DFT results

Task: estimate the PBEsol ΔSCF on r²SCAN+rVV10 geometries result for an F atom (bonded to Ti; one of 3 alike) of intact adsorbed TiF4 on OH-terminated amorphous Al2O3 (7.2 OH nm⁻²) (at a coverage of 0.90/nm²) (remark: not checked against measurements; one small patch, and a learned potential made the glass; the surface is metastable, as it has a lower form; partly dissociated, with a bond stretched by over 18%; a bond of the surface opens).
Answer: ΔE_B(F 1s) relative to Ti-bonded F in TiF4 gas -3.63 eV